{"compound": "fluorinated (-111) surface of monoclinic ZrO2 with 18.0 F atoms per nm²", "system": "reaction Zr(NH2)* + 3 F* → Zr vacancy + ZrF3(NH2)(g) at a top Zr atom (originally bonded to 6 F; already out on the surface, 6.4 Å from its lattice site), restructured surface, 1.33 nm² supercell", "method": "rev-vdW-DF2//r2SCAN+rVV10", "remark": "not checked against measurements; includes a rearrangement of the surface; the surface has many rebuilt forms, and lower ones may exist; the surface is metastable, as it has a lower form", "E_des of the etch product [eV]": 2.06}